Computed values

With r²SCAN, we obtain for interstitial H next to interstitial N in wurtzite AlN in P63mc (charge 0) (remark: such values missed their lab check) an initial-state N 1s binding-energy shift from the perfect crystal (one atom 3.2 Å from the defect's centre, the lower in value of 2 sorts there) of -0.06 eV, an initial-state N 1s binding-energy shift from the perfect crystal (one atom 3.2 Å from the defect's centre, the higher in value of 2 sorts there) of 0.08 eV, an initial-state N 1s binding-energy shift from the perfect crystal (one atom 3.8 Å from the defect's centre) of -0.23 eV, an initial-state N 1s binding-energy shift from the perfect crystal (one atom 4.3 Å from the defect's centre) of -0.22 eV and an initial-state N 1s binding-energy shift from the perfect crystal (one atom 4.4 Å from the defect's centre) of 0.37 eV.